Compound, System, Functional, Remark, C_Q (e²qQ/h) of ¹⁷O [MHz]
InGaZnO4 with an amorphous structure, "O atom (bonded to 1 In, 1 Ga and 1 Zn; 3.63 Å from the defect) at an O vacancy (charge 0; the missing O was bonded to 2 In and 2 Zn; nearest metals In at 1.4 Å, Zn at 1.8 Å, In at 2.4 Å, Zn at 2.8 Å and In at 3.8 Å)", LAK on r2SCAN geometries, such values missed their lab check; a learned potential made the glass, 4.55